According to r2SCAN, In2Zn3Ge3N8 [No. 6] has a cell length a of 5.754 Å, a b of 3.235 Å and a length of lattice vector c of 10.69 Å.